DFT results

crystal; theory; longitudinal elastic wave velocity [km/s]; shear-wave speed [km/s]; θ_D [K]; experiment
fcc Pb; rev-vdW-DF2; 2.31; 1.04; 109; longitudinal speed of sound = 2160 m/s (298 K, annealed), transverse speed of sound = 710 m/s (fcc, 293 K), Debye temperature = 102 K (fcc)